Simulation summary

Task: estimate the r²SCAN+rVV10 result for the 121Sb Mössbauer spectrum of Fr2NaSbCl6 (#225).
Answer: Sb isomer shift δ (vs. InSb) -10.94 mm/s and Sb Mössbauer quadrupole coupling constant e²qQ 0.00 mm/s

Q: What does r²SCAN+rVV10 give for K4CuAgSb2 (C2/m)?
A: The bulk elastic modulus is 21 GPa.